Simulation summary

| crystal | space group | case | theory | remark | highest phonon wavenumber at q = 0 (without LO–TO splitting) [cm^-1] |
|---|---|---|---|---|---|
| D022 Al₃Hf | I4/mmm | - | r²SCAN | without LO-TO splitting | 337 |
| Cu₂Ni | I4/mmm | - | r²SCAN | without LO-TO splitting | 257 |
| IrO₄Pd | Cmmm | +2.25% (001) biaxial strain, out-of-plane dimension fixed | GGA-PBEsol | doubtful; without LO-TO splitting | 662 |
| AsNb₈P₇ | Cmm2 | - | HSE | without LO-TO splitting | 408 |
| delta-AuSn | - | uniaxial strain ∥ [11̄00]: +3% | PBEsol+SOC | without LO-TO splitting | 168 |
| Ga5P2As3 | I-4m2 | - | GFN1-xTB (tight binding) | without LO-TO splitting | 321 |
| antiperovskite InLa₃O | - | at p = 1.5 GPa | r²SCAN | without LO-TO splitting | 346 |
| AlCaMgSi₂ | I4̄m2 | - | MACE-MPA-0 (machine-learned potential) | without LO-TO splitting | 318 |
| SSe₃Sn₂ | Fmm2 | - | BEEF-vdW | without LO-TO splitting | 341 |
| Mg2Sc6C | Fm-3m | - | r²SCAN | without LO-TO splitting | 466 |
| Cl₅H₂In | P1 | - | r²SCAN+D3(BJ) | without LO-TO splitting | 2746 |
| InGa5N3As3 | P3m1 | - | PET-MAD-S 1.6 (machine-learned potential) | without LO-TO splitting | 626 |
| CrMo₂S₂Se₄ | P3m1 | (0001) in-plane biaxial strain of -1% | r²SCAN+rVV10 | not the ground state; doubtful; without LO-TO splitting | 478 |
| Pb₄SnTe₅ | C2/m | - | PET-MAD-S 1.6 (machine-learned potential) | without LO-TO splitting | 104 |
| ThTlInF6 | P-6 | -1.5% biaxial strain in the (0001) plane | GGA-PBEsol | without LO-TO splitting | 444 |
| Zr4CO | P2/m | - | r²SCAN | without LO-TO splitting | 562 |